Simulation summary

Crystal, Space group, System, Theory, Result
Li2CdSe2, P42/nmc, start: r²SCAN, GW (G0W0@r2SCAN), computed band gap 3.08 eV
Zn4Be12PoSe15, R3m, -, r2SCANh, magnetic moment per atom 0.00 μB per atom
Ca3AlAs3, Pnma, -, r2SCAN, formation energy -1.27 eV atom⁻¹
CdIn6SnP8, F-43m, -, r2SCAN+rVV10, average surface energy γ_avg of the Wulff particle 0.82 J/m^2; area fraction of the dominant facet family in the Wulff shape 91 %; flatness of the Wulff polyhedron 1; elongation of the Wulff shape 1; sphericity of the equilibrium crystal shape 0.92; E_f of a 5 nm nanoparticle -0.110 eV atom⁻¹
Ti3Au2C2, R-3m, -, r2SCAN, shear modulus 78 GPa; modulus of elasticity 204 GPa
Ta5S8(100), C2/m, -, r2SCAN+rVV10, workfunction 5.95 eV
LN-type zinc metatitanate(11-26), -, -, r2SCAN, surface energy 1.30 J/m^2
MgAl2SiN4, Pmn21, -, r2SCAN, shear modulus 123 GPa; modulus of elasticity 306 GPa
half-Heusler TaRuSb, -, -, r2SCAN+rVV10, average volume per atom 19.3 A^3/atom
NiPd2Si6, P-3m1, -, r2SCAN, magnetic moment per atom 0.00 μB per atom
ScZr2As3, P4/nmm, -, r2SCAN, magnetic moment per atom 0.00 μB per atom
AgCuZnSnSe4, I-4, -, "the study of doping limits (r2SCAN+rVV10, against HSE06's band edges)", n-type Fermi-level limit below E_C 0.14 eV; p-type doping limit relative to the valence band maximum 0.13 eV